Simulation summary

- ordered In0.75Al0.25As (P-43m, cubic), Sn on the Al site (Sn_Al), ordered alloy, chemical potentials referenced to the elemental phases: r²SCAN+rVV10 with HSE06 band edges (remark: not checked against measurements) formation energy with Fermi level in mid gap 0.88 eV, most stable charge with Fermi level in mid gap 1 e
- vanadium–lead neutral-atom pair in isolation, state: lowest found, energy reference: free atoms: scalar-relativistic MP2 (remark: not checked against measurements) interaction energy (0.45 Å apart) 3380.2 eV, interaction energy (0.5 Å apart) 2462.1 eV, interaction energy (0.6 Å apart) 1364.0 eV, interaction energy (0.7 Å apart) 777.1 eV, interaction energy (0.8 Å apart) 464.3 eV, interaction energy (0.9 Å apart) 290.8 eV
- a-InGaZnO4 (cooling rate 270 K/ps), Ga atom (bonded to 4 O; 3.24 Å from the defect) at interstitial H (charge -1; as H on metal; nearest metals Ga at 1.6 Å, Ga at 2.3 Å, In at 2.5 Å, Ga at 3.0 Å and Ga at 3.2 Å): HSE06 on r²SCAN geometries (remark: such values missed their lab check; a learned potential made the glass; usually not the lowest form at this charge) quadrupole coupling C_Q of ⁷¹Ga -16.5 MHz
- stepped Ir(211) with one Ir atom at a depth of 0.7 Å replaced by Al: BEEF-vdW on rescaled rev-vdW-DF2 geometries (remark: the same calculation in rev-vdW-DF2 missed its lab check on pure metals) substitution energy (Al taken from solid Al, Ir returned to solid Ir) -2.01 eV, segregation energy (from the like site 4.6 Å deep, negative if this site is favored) -0.70 eV
- Mo (110), bare, reaction MeSH → CH3S* + H* (by C-H scission; MeSH = methanethiol), surface cell area 1.12 nm²: rev-vdW-DF2//r²SCAN+rVV10 (remark: r2SCAN+rVV10 missed its lab check on barriers) activation barrier (from the adsorbed state) 0.70 eV, transition-state energy (relative to the separated reactants) -0.93 eV
- reaction Ni(EtCp)* → Ni* + (EtCp)* on Ni(111): rev-vdW-DF2 (remark: the saddle has no imaginary mode on a rigid slab; DFT didn't follow the whole path) Ni-C distance in the transition state (breaking bond) 2.78 Å, net Bader charge on the adsorbate in the transition state -0.30 e, zero-point correction to the forward barrier -0.10 eV
- SiH2Cl2 on the bare (0001) facet of hexagonal La2O3, molecular adsorbate, areal density 0.83 nm⁻²: ωB97M-V//r²SCAN+rVV10 (remark: not checked against measurements; at best metastable, as a reacted form is lower in r2SCAN+rVV10) adsorption energy (negative if bound) -1.36 eV
- Si(111), with one H on each top Si atom, ordered monolayer of the alkyne C14H26 (Si-H* + R-C≡CH → Si-CH=CHR*, R = dodecyl), 3.13 molecules per nm², 2 per cell: rev-vdW-DF2 (remark: this kind of calculation missed its lab check; such tilts were far too large) mean tilt of the tails from the surface normal 57 degrees
- amorphous SiO2 with a methylated surface, used as a model of SiOCH, having 2.8 Si-CH3 and 1.4 OH per square nanometer, reaction [C4H12NSi]* + Ru(dmbd)(CO)3 → [C4H12NSi]Ru(dmbd)(CO)2* + CO (Ru(dmbd)(CO)3 = tricarbonyl(2,3-dimethylbutadiene)ruthenium) at a full inhibitor layer of bis(dimethylamino)dimethylsilane (bound by SiMe2(NMe2)2 + H* → SiC4H12N* + C2H7N; 0.7 per nm²), lateral cell area 1.45 nm², under 10 Pa of gas: transition-state theory on optB88-vdW//r²SCAN+rVV10 (remark: not checked against measurements; an unconfirmed saddle; one patch of a glass that a learned potential made; the slab may have a lower form; with estimated vibrations) log10 of the net rate per site in s⁻¹, ignoring competing reactions (150 °C) -14.5, log10 of the net rate per site in s⁻¹, ignoring competing reactions (250 °C) -12.2, log10 of the net rate per site in s⁻¹, ignoring competing reactions (350 °C) -10.7
- zinc–molybdenum neutral-atom pair in isolation, lowest state identified, spin-unrestricted SCF: scalar-relativistic r²SCAN expectation value of S² (1.3 Å apart) 2.07, expectation value of S² (1.4 Å apart) 2.07, expectation value of S² (1.5 Å apart) 6.06, expectation value of S² (1.6 Å apart) 6.08, expectation value of S² (1.8 Å apart) 12.01, expectation value of S² (2 Å apart) 12.01
- gas-phase dissociative ionization e⁻ + LaH(vinyl)2 → LaH(vinyl) + C2H3⁺ + 2 e⁻: CCSD(T)//ωB97X-D3(BJ) (remark: not checked against measurements) thermochemical threshold energy at 0 K 11.99 eV
- an isolated pair of neutral Ru and Hg atoms, lowest electronic state found, spin-unrestricted: scalar-relativistic r²SCAN net number of unpaired spins (0.4 Å apart) 4, net number of unpaired spins (0.45 Å apart) 4, net number of unpaired spins (0.5 Å apart) 0.00, net number of unpaired spins (0.6 Å apart) 0.00, net number of unpaired spins (0.7 Å apart) 0.00, net number of unpaired spins (0.8 Å apart) 0.00
- surface-bound SiH3F on silicon-terminated NiSi2(111): detailed balance with unit sticking on r²SCAN+rVV10//rev-vdW-DF2 (remark: the same calculation in rev-vdW-DF2 missed its lab check on binding energies) log10 of the desorption rate constant in s⁻¹ (200 °C) 12.6, log10 of the desorption rate constant in s⁻¹ (300 °C) 12.9, log10 of the desorption rate constant in s⁻¹ (400 °C) 13.1
- the reaction HCN* → CN* + H* on Si/Ti-terminated Ti5Si3(0001): rev-vdW-DF2 (remark: this method missed its lab check; the program warned about an electronic state) activation barrier from the adsorbed reactant 1.80 eV, energy of the transition state relative to the gas-phase reactant -2.40 eV
- initially bare Ru(0001), after adsorbing 4.0 Br per nm², reaction Br(g) → Br(surface), 0.76 nm² cell: RPBE//r²SCAN+rVV10 (remark: r2SCAN+rVV10 missed its lab check) mean reaction energy (from zero up to this coverage) -3.04 eV
- unpassivated In0.5Ga0.5As(110) surface, etch step *InCl2 + Cl2(g) → *InCl2-Cl + Cl (on 1 As and 1 In) (Cl2 splitting its Cl-Cl bond; once the site has reacted with 2 Cl2), 1.46 nm² supercell: transition-state theory on rev-vdW-DF2//r²SCAN+rVV10 (remark: not checked against measurements; a barrierless path may exist; a lower path may exist; a surface atom is also pulled from its site; the alloy is an ordered stand-in; the saddle may be that of another motion) log10 of the rate of crossing the barrier in s⁻¹ (from the gas at 1 Torr, per free site, 600 °C) 4.0, log10 of the rate constant of crossing the barrier in s⁻¹ (from an intermediate, 25 °C) 8.4, log10 of the rate constant of crossing the barrier in s⁻¹ (from an intermediate, 250 °C) 10.0, log10 of the rate constant of crossing the barrier in s⁻¹ (from an intermediate, 600 °C) 10.8
- hydroxylated monoclinic HfO2(-111), with 2.3 terminal OH and 2.3 bridging OH per nm², band of the bend of OH bonded to two Hf (the 3rd highest in wavenumber of 5 such; one mode per cell) at the reacting site after the step O-H* + HfI4 → O-HfI3* + HI, 1.3 nm² cell: DFT-PBEsol (remark: not checked against measurements; the product may have lower forms) infrared intensity (per cell, field normal to the surface) 4.3 km/mol
- MgCu2-type Ni2Sc, structure optimized with r2SCAN: DFT (r2SCAN) product ρλ of resistivity and mean free path (constant mean free path) 14.0 ×10⁻¹⁶ Ω m²
- Cu (Fm-3m, cubic), freestanding [100]-oriented nanowire, 1.68 nm in diameter,, 69 atoms in one repeat length: DFT (r2SCAN) (remark: this method missed its lab check on elements' work functions) work function 4.30 eV
- methyl-terminated OSG (SiCOH) with Me/Si = 1.0 (Si22C22O33H66 cell), reaction Si-O + NH3 → Si-NH2 + H-O of one molecule with one Si-O bond, attack on Si bonded to 3 O and 1 C, cleaving one typical 1.63 Å bond to O that bridges 2 Si at 148°: transition-state theory on r²SCAN+rVV10 (remark: not checked against measurements; the glass is a bond-switching model; no tunnelling or back reaction) log10 of the prefactor in s⁻¹ (including the zero-point term, 25 °C) 11.8, log10 of the rate constant in s⁻¹ (once the molecule is beside the bond, 400 °C) -0.8, log10 of the rate per bond in s⁻¹ (in equilibrium with the gas at 1 bar, 400 °C) -7.4, log10 of the prefactor in s⁻¹ (including the zero-point term, 400 °C) 11.5, log10 of the rate constant in s⁻¹ (once the molecule is beside the bond, 900 °C) 4.3, log10 of the rate per bond in s⁻¹ (in equilibrium with the gas at 1 bar, 900 °C) -2.0
- chromium–antimony neutral-atom pair in isolation, state: lowest found, energy reference: free atoms: scalar-relativistic LDA (remark: not checked against measurements) interaction energy (1.3 Å apart) 44.70 eV, interaction energy (1.4 Å apart) 28.65 eV, interaction energy (1.5 Å apart) 17.99 eV, interaction energy (1.6 Å apart) 10.87 eV, interaction energy (1.8 Å apart) 2.584 eV, interaction energy (2 Å apart) -0.970 eV
- Co(CH3CH(CH2)NC(CH3)NCH(CH3)CH3) fragment adsorbed on the (110) surface of CoAl terminated by both aluminum and cobalt: rev-vdW-DF2 (remark: this method missed its lab check; the program warned about an electronic state) formation energy (against Co(s), CH4(g), NH3(g) and H2(g)) 6.50 eV
- gas-phase dipolar dissociation e⁻ + MgI → Mg⁺ + I⁻ + e⁻: ωB97M-V//ωB97X-D3(BJ) (remark: not checked against measurements) thermochemical threshold energy at 0 K 6.45 eV
- interstitial H in amorphous In-Ga-Zn oxide (In:Ga:Zn = 3:2:1), 174-atom sample no. 4: HSE06 + transition-state theory with r²SCAN prefactors (remark: a learned potential made the glass; the activation energy is too high, to judge by measurements) log10 of the defect's diffusivity in cm²/s (charge +1, at 100 °C) -17.6, log10 of the defect's diffusivity in cm²/s (charge +1, at 200 °C) -14.3, log10 of the defect's diffusivity in cm²/s (charge +1, at 300 °C) -12.2, log10 of the defect's diffusivity in cm²/s (charge +1, at 400 °C) -10.7